Simulation summary

We ran r²SCAN+rVV10 on RuO4 adsorbed on a full inhibitor layer of trimethoxy(propyl)silane (bound by Si(nPr)(OMe)3 → SiC6H15O3* + ½ H2; 1.9 per nm²), less one molecule per cell, on clean (0001) surface of ruthenium (surface cell area 1.57 nm²) and found that its shortest O–Ru distance between the molecule and the surface (O in the molecule, Ru in the surface) is 1.95 Å, its Δz of the precursor's Ru from the undisturbed layer's top heavy atom, positive above it is -2.5 Å and its net Bader charge of the adsorbed molecule is -1.53 e.